First-principles data

Crystal  Space group  Method  Result
MoVS2Se2  P-6m2  rVV10  min. optical phonon freq. at Γ (imag. as negative) 28.31 1/cm
CaO6Br2  C2/c  GGA-PBEsol  min. optical phonon freq. at Γ (imag. as negative) 42.45 1/cm; average ε_∞ 3.450; direction-averaged n(0) 1.857
C8H14O6Te2  P-1  rVV10  min. optical phonon freq. at Γ (imag. as negative) 49.53 1/cm
C28H14Cl2N4  P-1  vdW-DF2  min. optical phonon freq. at Γ (imag. as negative) 47.42 1/cm
C7H4Br2S  P21/m  rVV10  min. optical phonon freq. at Γ (imag. as negative) 22.00 1/cm
CuNb4  Fmmm  MACE-MPA-0 (machine-learned potential)  min. optical phonon freq. at Γ (imag. as negative) 59.29 1/cm
PbTi4SiC2  P-6m2  HSE12s  min. optical phonon freq. at Γ (imag. as negative) 63.26 1/cm
C4H12F4O2S2Sn2  P-1  r²SCAN+D3(BJ)  min. optical phonon freq. at Γ (imag. as negative) 51.75 1/cm
MoRuNb2  P4/mmm  GGA-PBEsol  min. optical phonon freq. at Γ (imag. as negative) 124.3 1/cm
Sn2VS6  C2/m  rVV10  min. optical phonon freq. at Γ (imag. as negative) -91.38 1/cm
Zr3GeP  Cmcm  PET-OMAD-S (machine-learned potential)  min. optical phonon freq. at Γ (imag. as negative) 81.42 1/cm
RuMo4Ti5  P4/mmm  GGA-PBEsol  min. optical phonon freq. at Γ (imag. as negative) 29.21 1/cm
Ge  C2/m  GGA-PBEsol  min. optical phonon freq. at Γ (imag. as negative) 45.27 1/cm
AlSc2InN4  P2/m  GGA-PBEsol  min. optical phonon freq. at Γ (imag. as negative) 147.7 1/cm; average ε_∞ 8.498; direction-averaged n(0) 2.915
InNbF3  Pm-3m  HSE06  min. optical phonon freq. at Γ (imag. as negative) -54.63 1/cm
GaBPAs  R3m  GGA-PBEsol  min. optical phonon freq. at Γ (imag. as negative) 97.32 1/cm